Simulation summary

Calculations on the reaction Si-C + CH3OH → Si-OCH3 + H-C of one molecule with one Si-C bond in hydrogenated amorphous SiCN with 39 atomic percent hydrogen (simulated as Si36N22C28H54) (at one 1.89 Å bond picked for a low product, with the attacked Si bonded to 1 H, 1 N and 2 C, and the leaving C to 1 H and 3 Si at angles of 90°, 110° and 146° to the bond, at the transition state) with r2SCAN+rVV10 (remark: the glass is a bond-switching model) yield an imaginary wavenumber with the rest of the glass held still of 682 cm-1, a distance from the attacked Si to the leaving C of 2.14 Å, a distance from the attacked Si to the molecule's O of 2.02 Å, a distance from the molecule's O to the transferred H of 1.32 Å and a distance from the leaving C to the transferred H of 1.27 Å.